DFT results

crystal & space group & case & theory & remark & result & observed \\
\hline
La2Rh2In3 & C2/m, #12 & - & HISS & - & DOS within ~0.4 eV of EF 0.498 states/eV per atom & - \\
MgCd2O3 & Cc, #9 & - & GW (G0W0@r2SCAN) & - & computed band-gap energy 1.73 eV & - \\
Ru3Co4Rh & Pmm2, #25 & - & BEEF-vdW & doubtful: it includes the strain energy of another functional's geometry & mixing energy relative to Ru3Rh5 and Ru3Co5 in the Pmm2 structure 6.594 meV/atom & - \\
Na4SnSe4 & P-421c, #114 & (001) slab, 14.5 Å film & r2SCAN meta-GGA & - & computed band-gap energy 2.09 eV & bulk Na4SnSe4 (tetragonal): band gap 2.17 eV (single crystal) \\
SnGeSi10 & P3m1, #156 & Al(Si) defect (site 9 of 10), 1 in 40 & r2SCAN meta-GGA & - & cell parameter a 3.922 Å; unit-cell edge length c 19.37 Å; ⟨dNN⟩ (dopant site, 4-fold coordination) 2.427 Å; relative change in mean atomic volume 0.335 % & - \\
Ti3Nb3Ta2C6 & Pm, #6 & - & r2SCAN meta-GGA & - & formation energy from the elements -0.79 eV/atom & - \\
lithium oxide (Li2O) & Fm-3m, #225 & Cd(Li) defect, 2.5% Cd & PBEsol+D3(BJ) & - & total magnetization of the cell 1 Bohr magnetons; largest local magnetic moment (spin contribution) 0.130 Bohr magnetons & - \\
NbRuCu & I4mm, #107 & (110) slab, 11.4 Å film & r2SCAN meta-GGA & - & avg. NN distance rNN 2.581 Å; film thickness measured between the outermost atomic centers 9.304 Å; closest atom–atom distance 2.470 Å & - \\
UCo2Ge2 & I4/mmm & Cu substituting for Co, 1 in 10 & DFT (PBEsol) & - & DOS within ~0.4 eV of EF 1.719 states/eV per atom; largest local magnetic moment (spin contribution) 1.566 Bohr magnetons & - \\
ordered V3As0.25P0.75 & Fm-3, #202 & - & mBEEF & doubtful: it includes the strain energy of another functional's geometry & formation energy from the elements -0.63 eV/atom & - \\
Ti2WAl & P4/mmm, #123 & (110) slab, 4.6 Å film & DFT-LDA & - & computed band-gap energy 0.00 eV & - \\
YbRu2P2 & I4/mmm & neutral Yb vacancy, 25-atom cell & r2SCAN meta-GGA & - & average outward displacement of the defect's nearest neighbors 0.005 Å; maximum host-atom displacement Δr_max 0.039 Å & - \\
Ti5In6 & Immm, #71 & (001) slab, 6.6 Å film & HSE06 hybrid DFT & - & computed band-gap energy 0.00 eV & - \\
SnSTe & P21/c, #14 & - & MS0 & - & strong-absorption edge at α = 10 × 10⁴ cm⁻¹ 1.927 eV; 589 nm reflectivity 31.67 %; refractive index at 589 nm 3.409; extinction coefficient at 589 nm 0.718; refractive index at 193 nm 1.569; extinction coefficient at 193 nm 1.825 & - \\
Ga3Al2As2Sb3 & I-4m2 & (100) surface, 4.2 Å film & PBEsol+D3(BJ) & doubtful: the cells may differ in a second way, such as a distortion that only some of them made, so their differences needn't come from the stated change & E_vac − E_CBM 3.78 eV & - \\
MgYAu2 & P63/mmc, #194 & (10-10) slab, 4.0 Å film & DFT (PBEsol) & - & DOS within ~0.2 eV of EF 0.641 states/eV per atom & - \\
Li2InSbSe4 & I-4m2, #119 & - & r2SCAN meta-GGA & doubtful: it includes the strain energy of another functional's geometry & formation energy from the elements -0.83 eV/atom & - \\
zinc silicate phase II & - & Mo(Zn) defect, 1 in 16 & HSE06 hybrid DFT & - & cell parameter a 7.091 Å; unit-cell edge length c 6.451 Å; ⟨dNN⟩ (dopant site, 4-fold coordination) 2.121 Å; relative change in mean atomic volume 1.409 % & - \\
TiNbNi & Ima2, #46 & (010) slab, 12.1 Å film & PET-OMat-S (machine-learned potential) & - & surface energy γ 2.09 J/m² & - \\
InGa5Sb6 & P1, #1 & neutral Ga(Sb) defect (site 3 of 6), 24-atom cell, from the pure elements & DFT (PBEsol) & doubtful & formation enthalpy 0.86 eV & - \\
GaAl2BP4 & P3m1, #156 & - & DFT (PBEsol) & - & formation energy from the elements -0.29 eV/atom & - \\
YRhAl5 & P4/mmm & - & MS1 & - & formation energy from the elements -0.65 eV/atom & - \\
lead diselenide (PbSe2) & Pa-3, #205 & (110) slab, 5.1 Å film & HSE12 & - & computed Eg (direct) 2.038 eV & - \\
ordered Ta0.125Nb0.875 & I4/mmm, #139 & (100) slab, 4.6 Å film & HSE06 hybrid DFT & - & WF 4.50 eV & - \\